Ag1 Ba1 Ta1 (#164); r2SCAN meta-GGA; formation energy from the elements 0.14 eV atom⁻¹
As1 F5 Sr2 Ti2 (#13); r2SCAN+U; formation energy from the elements -3.12 eV atom⁻¹